r²SCAN run on AuZnGa in F-43m finished: formation energy = -0.2 eV/atom
r²SCAN run on tetragonal intermetallic Sc3Rh4Cu in P4/mmm, No. 123 finished: formation energy = -0.8 eV/atom
r²SCAN run on orthorhombic yttrium gallium silicide Y3Ga3Si in Imm2, No. 44 finished: formation energy = -0.8 eV/atom
r²SCAN+rVV10 run on Mg2Cd3Se5 in I-4m2 finished: formation energy = -1.0 eV/atom
HSE run on grattarolaite (Fe3O3(PO4)) in R3m, No. 160 finished: formation energy = -2.0 eV/atom
r²SCAN run on PdCu7 in Fm-3m finished: formation energy = 0.0 eV/atom
HSE run on triclinic NaSr7Ti6Ir2O24 in P1, No. 1 finished: formation energy = -2.8 eV/atom
r²SCAN run on monoclinic strontium terbium fluoride SrTbF5 in P2_1/c, No. 14 finished: formation energy = -4.4 eV/atom
revTPSS run on trigonal cobalt gallium germanide Co2GaGe2 in P-3m1, No. 164 finished: formation energy = -0.3 eV/atom
r²SCAN+rVV10 run on W3MoSe8 in P-6m2 finished: formation energy = -0.6 eV/atom
r²SCAN+rVV10 run on trigonal Rb2SnAs2Se6 in P-3, No. 147 finished: formation energy = -0.7 eV/atom
HSE run on orthorhombic calcium titanium oxide Ca2TiO4 in Pbam, No. 55 finished: formation energy = -3.2 eV/atom
r²SCAN run on orthorhombic calcium lanthanum germanide CaLaGe3 in Cmcm, No. 63 finished: formation energy = -0.7 eV/atom
GGA-PBEsol run on trigonal Ti6CN in P-31c, No. 163 finished: formation energy = -0.8 eV/atom
r²SCAN run on monoclinic palladium boride Pd5B in C2/m, No. 12 finished: formation energy = -0.2 eV/atom
HSEsol run on monoclinic In31AsSe32S16 in Cm, No. 8 finished: formation energy = -0.6 eV/atom
r²SCAN run on Ag2HgGeS4 in I-42m finished: formation energy = -0.3 eV/atom
HSE run on tetragonal nickel tantalate (NiTa2O6) in P4_2/mnm, No. 136 finished: formation energy = -2.6 eV/atom
r²SCAN run on Dy2Zr2O7 in Fd-3m finished: formation energy = -3.8 eV/atom
r²SCAN+U run on triclinic magnesium vanadium oxide MgV4O8 in P-1, No. 2 finished: formation energy = -2.5 eV/atom
HSE run on triclinic bismuth indium molybdenum oxide BiIn17Mo3O36 in P1, No. 1 finished: formation energy = -1.6 eV/atom
optB86b-vdW run on trigonal magnesium aluminum sulfide Mg2Al2S5 in P-3m1, No. 164 finished: formation energy = -1.3 eV/atom
r²SCAN run on orthorhombic intermetallic Ti3Ni2 in Pmmm, No. 47 finished: formation energy = -0.3 eV/atom
r²SCAN run on orthorhombic molybdenum platinum silicide MoPt3Si4 in Pnma, No. 62 finished: formation energy = -0.7 eV/atom